DFT results

Q: What does r²SCAN give for an O atom (bonded to 1 In, 2 Ga and 1 Zn; to 1 In, 1 Ga and 2 Zn without the defect; 3.84 Å from the defect) at interstitial H (charge -1; as H on metal; nearest metals Ga at 1.6 Å, Ga at 2.4 Å, Zn at 2.4 Å, Ga at 2.8 Å and Zn at 2.9 Å) in amorphous In-Ga-Zn oxide (In:Ga:Zn = 1:3:2) (remark: such values missed their lab check; a learned potential made the glass; usually not the lowest form at this charge; includes a lasting rearrangement of the glass)?
A: The quadrupole coupling C_Q of ¹⁷O is -1.70 MHz and the field-gradient asymmetry η is 0.41.

Task: estimate the BEEF-vdW on rev-vdW-DF2 geometries result for an ordered monolayer of the phosphonic acid C6H7O3P (R-PO(OH)2 → RPO3H* + H*, R = phenyl, H* on a surface anion) on alpha-phase Al2O3 with a clean exposed (0001) plane (remark: this kind of calculation missed its lab check; at one density or more, protons moved, so the layer isn't quite the equation's product; at one density or more, includes a rearrangement of the surface).
Answer: packing density with the lowest energy per molecule (out of 2.56, 3.41 and 5.11) 2.56 molecules/nm²

Q: What does r2SCAN+rVV10 give for the (10-10)-plane 180° domain wall of wz-Al0.917In0.083N (the zigzag inversion boundary IDB*, one random arrangement of 216 sites) (remark: not checked against measurements)?
A: The wall energy is 245 mJ/m² and the mean barrier for the wall to move one step, held flat is 584 mJ/m².

Q: What does HSE06 give for Pt on the B site in hexagonal boron nitride?
A: The distance from the Pt atom to its nearest neighbour, N (charge +1) is 1.91 Å, the displacement of the Pt atom from the lattice site (charge +1) is 1.19 Å, the distance from the Pt atom to its nearest neighbour, N (charge 0) is 1.94 Å, the displacement of the Pt atom from the lattice site (charge 0) is 1.30 Å, the distance from the Pt atom to its nearest neighbour, N (charge -1) is 2.01 Å and the displacement of the Pt atom from the lattice site (charge -1) is 1.32 Å.

Task: estimate the r²SCAN result for an ordered alloy with Ga on 1 of 4 In sites in InP in F-43m (neutral In3GaP4 cell of symmetry P-43m, in tension along [111], other stresses relaxed).
Answer: transverse strain (along [1-10], at 13.2% tensile strain) -1.8 %, transverse strain (along [1-10], at 14.1% tensile strain) -1.8 %, transverse strain (along [1-10], at 14.6% tensile strain) -1.9 %, transverse strain (along [1-10], at 14.8% tensile strain) -1.9 % and transverse strain (along [1-10], at 15% tensile strain) -1.9 %

Q: What does HSE06 ΔSCF on r2SCAN+rVV10 geometries give for a Hf atom (bonded to 4 F, and to 2 O of the surface) of intact adsorbed HfF4 on (101) surface of α-cristobalite SiO2 with a single-silanol density of 4.9 nm⁻² (coverage 0.61 per nm²) (remark: its lab check passed, but had no case like this; its calibration, in a metal, may not carry over; less sure for a transition metal in a compound)?
A: The core-level Hf 4f7/2 binding energy (from the vacuum level of the adsorbate-free surface, calibrated to one measured line) is 23.69 eV.

Q: What does r2SCAN+rVV10 give for a top Hf atom (originally bonded to 6 O) carrying 2 hfac (the surface has 2 H on its O atoms) on clean (-111) facet of m-HfO2 (1.31 nm² cell) (remark: a state may be metastable)?
A: The Bader charge of the Hf atom is 2.75 e, the total Bader charge of the ligands is -1.62 e, the outward displacement of the Hf atom is 0.01 Å, the length of the Hf atom's shortest bond to the surface is 2.05 Å and the number of the Hf atom's remaining bonds to the surface is 5.

Q: What does r²SCAN give for a Zn atom (bonded to 5 O; 2.37 Å from the defect) at interstitial H (charge +1; as a hydroxyl; nearest metals Zn at 2.4 Å, Zn at 2.4 Å, In at 2.5 Å, Ga at 2.6 Å and Ga at 2.9 Å) in melt-quenched amorphous InGaZnO4 (quench rate 3 K/ps) (remark: such values missed their lab check; a learned potential made the glass; includes a lasting rearrangement of the glass)?
A: The quadrupole coupling C_Q of ⁶⁷Zn is -19.1 MHz and the field-gradient asymmetry η is 0.63.